First-principles data

thortveitite-type Sc2Ge2O7 (C2/m, No. 12) / HSE06 / length of lattice vector a 6.544 angstrom / lattice constant b 8.719 angstrom / c-axis length 4.923 angstrom
MgHfZrPd (P4mm, No. 99), titanium on the hafnium site (Ti_Hf), 1 in 8 / r2SCAN+SOC / density of electronic states g(E) within roughly 0.4 eV on either side of the Fermi level 0.553 states/eV per atom
TiAlNb2C4 (C2/m), (010) surface, 4.6 Å film / GGA-PBEsol / density of electronic states g(E) within roughly 0.2 eV on either side of the Fermi level 0.498 states/eV per atom
Cu2GaAlO4 (Pmma, No. 51), neutral antisite copper on the gallium sublattice (Cu_Ga), 32-atom cell / PBEsol+DMFT / largest paramagnetic-state d-shell local moment at long times 0.844 μB / largest unscreened (instantaneous) d-shell local moment 0.940 μB
1T-SnS2, tantalum on the tin site (Ta_Sn), 1 in 9 / rev-vdW-DF2 (remark: doubtful) / substitution energy E_sub -1.3 eV
(100) Zn4STe3 surface (I-42m, No. 121), 8.8 Å film / GGA-PBEsol / surface formation energy 0.7 J/m2
Ti8Mo4Ni3Rh (Pm-3m, No. 221) / PET-OMat-S (machine-learned potential) / E_f -0.3 eV atom⁻¹
PtMn (P4/mmm, No. 123), tungsten on the platinum site (W_Pt), 1 in 16 / r²SCAN / total spin moment per cell 0.088 μB
Sc5Si3 (P63/mcm, No. 193), niobium on the scandium site (Nb_Sc) (8-fold site), 1 in 30 / GGA-PBEsol / substitution energy E_sub 0.4 eV
(10-10) TaFeB surface (P-62m, No. 189), 10.2 Å film / GGA-PBEsol / E_vac − EF 3.9 eV
KCuSe (P63/mmc, No. 194), neutral antisite copper on the selenium sublattice (Cu_Se), 24-atom cell / r²SCAN / average outward displacement of the defect's nearest neighbors 0.027 angstrom / maximum host-atom displacement 0.027 angstrom
RuIr3 (Pm-3m, No. 221), neutral antisite iridium on the ruthenium sublattice (Ir_Ru), 32-atom cell / HSE06 / density of electronic states g(E) within roughly 0.4 eV on either side of the Fermi level 0.679 states/eV per atom
(11-20) BaZnSi surface (P63/mmc, No. 194), 4.3 Å film / BEEF-vdW (remark: doubtful: it includes the strain energy of another functional's geometry) / surface formation energy 0.7 J/m2
VPt3Te8 (P-3m1, No. 164), neutral tellurium vacancy (Vac_Te) (site 1 of 4), 36-atom cell / vdW-DF-cx / density of electronic states g(E) within roughly 0.4 eV on either side of the Fermi level 0.503 states/eV per atom / spin polarization ratio near the Fermi energy 35.96 % / total spin moment per cell 6.097 μB / maximum atom-resolved spin moment 2.030 μB
Mg7Ga4 (P-6m2) / r²SCAN / length of lattice vector a 8.861 angstrom / c-axis length 3.240 angstrom
GeO2 (Ibam, No. 72) / r²SCAN / E_f -1.7 eV atom⁻¹; vs experiment: GeO2 (phase not stated): formation enthalpy -580 kJ/mol, or -2.004 eV/atom (298 K)